{"formula": "ZnTe", "sg": "F-43m", "case": "Se on Te's site at the intrinsic stacking fault on (111), charge 0", "xc": "r2SCAN", "Bader charge of Se at the site nearest the fault plane [e]": -0.84, "distance between selenium and its closest atom, for Se on the site nearest the fault plane [Å]": 2.509, "Bader charge of Se far from the fault [e]": -0.83, "distance between Se and its closest neighboring atom, far from the fault [Å]": 2.506, "defect relaxation volume away from the fault, in the bulk-like region [Å3]": -12.5}
{"formula": "2H-WSe2", "sg": "P63/mmc", "case": "P on Se's site next to a vacancy of Se, 2H polytype, at the measured lattice, charge -1, atom: Se with 3 W at 2.49 to 2.51 Å, 3.5 Å from the defect", "xc": "r2SCAN", "ground-state Bader charge of Se [e]": -0.55, "Δq_Bader(Se) relative to the pristine bulk [e]": -0.01}
{"formula": "gallium arsenide (GaAs)", "sg": "F-43m, #216", "case": "substitutional Se on the As sublattice at an anti-phase boundary on (110), after sliding sideways from the ideal structure, charge +1", "xc": "r²SCAN (VASP)", "Bader charge of Se at the site nearest the fault plane [e]": -0.6, "distance from Se on the site closest to the fault plane to its nearest As neighbor [Å]": 2.491, "off-site shift Δr(Se) at the site closest to the fault [Å]": 0.03, "Bader charge of Se far from the fault [e]": -0.7, "shortest Se–Ga bond length far from the fault [Å]": 2.566, "distance of the Se atom from its ideal site in the bulk-like region far from the fault [Å]": 0.00}
{"formula": "ruthenium (Ru)", "sg": "P6_3/mmc, #194", "case": "substitutional Se on the Ru site at the maximum of the generalized stacking fault energy (GSFE) curve for 1/3[1-100] slip on the (0001) plane", "xc": "r2SCAN", "Bader charge of Se at the site nearest the fault plane [e]": -0.37, "distance between selenium and its closest atom, for Se on the site nearest the fault plane [Å]": 2.633, "Bader charge of Se far from the fault [e]": -0.34, "distance between Se and its closest neighboring atom, far from the fault [Å]": 2.673, "defect relaxation volume away from the fault, in the bulk-like region [Å3]": 2.5}
{"formula": "gaseous bis(trimethylsilyl)selenium (Se(SiMe3)2)", "case": "Se atom (bonded to 2 Si), isolated molecule", "xc": "r²SCAN on r²SCAN+rVV10 geometries", "Bader charge on Se in the ground state [e]": -1.26, "q_Bader(Se) with the core hole (hole charge included) [e]": -0.69}
{"formula": "cadmium telluride (CdTe)", "sg": "F-43m, #216", "case": "substitutional Se solute on the Te site at a coherent (111) twin boundary, a rotation twin, charge 0", "xc": "r2SCAN", "Bader charge of Se at the site nearest the fault plane [e]": -0.82, "distance between selenium and its closest atom, for Se on the site nearest the fault plane [Å]": 2.696, "Bader charge of Se far from the fault [e]": -0.82, "distance between Se and its closest neighboring atom, far from the fault [Å]": 2.696, "defect relaxation volume away from the fault, in the bulk-like region [Å3]": -13.9}
{"formula": "(111)-oriented CoSi2 with a bare surface ending in the atomic planes Si, Co, Si", "case": "Se atom (in HSe; bonded to H, and to Si and Co of the surface) of reacted H2Se (split into HSe (on Co and Si) and H (on Co)), coverage 0.91 per nm²", "xc": "r²SCAN on r²SCAN+rVV10 geometries", "remark": "other products may be lower", "Bader charge on Se in the ground state [e]": -0.30, "q_Bader(Se) with the core hole (hole charge included) [e]": -0.22, "increase in the adsorbate's Bader electron population with the core hole (an overestimate of the charge transfer)": 0.68}